Calculated properties

pyrophanite (manganese(II) titanate) by DFT (r2SCAN) (remark: doubtful) => CBM effective mass 2.73 m_0
Co3NiSn2 in #38 by DFT (PBEsol) => volumetric mass density 9.832 g/cm3, average distance from each atom to its closest neighbor 2.552 Å, unit cell dimension a 3.811 Å, unit-cell edge length b 3.599 Å, unit cell dimension c 11.65 Å, mean bond length between the Sn site and its 12 nearest neighbours 2.694 Å